Simulation summary

Li4YLu3Pt4Ge4 (space group P-43m); PET-OMAD-S (machine-learned potential); transverse speed of sound in a polycrystal: 1.647 km/s; elastic Debye temperature: 217.4 K
AgZnCdTlS4 (space group I-4); MACE-MPA-0 (machine-learned potential); transverse speed of sound in a polycrystal: 1.687 km/s; elastic Debye temperature: 194.4 K
In2Ga3BAs6 (space group Pm); PET-OMAD-S (machine-learned potential); transverse speed of sound in a polycrystal: 2.495 km/s; elastic Debye temperature: 292.0 K
ordered Hf0.5Zr0.5SiSe4 (space group I-4); PET-OMat-S (machine-learned potential); transverse speed of sound in a polycrystal: 2.105 km/s; elastic Debye temperature: 249.6 K
ScTaAu8 (space group P4/m); MACE-MPA-0 (machine-learned potential); transverse speed of sound in a polycrystal: 1.454 km/s; elastic Debye temperature: 187.4 K
ordered Zn0.375Hg0.625Se0.5Te0.5 (space group P1); Stillinger-Weber (force field); transverse speed of sound in a polycrystal: 1.638 km/s; elastic Debye temperature: 178.7 K
LiMgWPd9 (space group I4/mmm); MACE-MPA-0 (machine-learned potential); transverse speed of sound in a polycrystal: 2.369 km/s; elastic Debye temperature: 317.1 K
Ti4MnCo5 (space group P4/mmm); DFT-PBEsol; transverse speed of sound in a polycrystal: 3.271 km/s; elastic Debye temperature: 470.6 K